Calculated properties

We ran r2SCAN on an O monovacancy (V_O) in monoclinic hafnium(IV) oxide (on the O site with 3 Hf neighbours at a mean 2.08 Å, net spin 1 μB at charge +1 and 0 μB at charge 0, in a metastable form at charge 0) (remark: such energies were too low in their lab check) and found that its vertical PL energy, conduction band electron captured by the defect at q = +1 is 0.28 eV and its Franck-Condon photoionization energy for electron release from charge 0 is 2.21 eV.